Simulation summary

Q: What does r2SCAN give for CsTaOBr4 (#5) (remark: doubtful)?
A: The conduction-band effective mass is 2.51 m0.